Calculated properties

Calculations on the reaction SiHOC(CH3)(CHC(CH3)(O))* → acac* + SiH* on Co/Si-terminated CoSi2(110) (acac: acetylacetonate) with optB88-vdW//rev-vdW-DF2 (remark: not checked against measurements) yield a ΔE_rxn (species adsorbed separately) of -0.18 eV.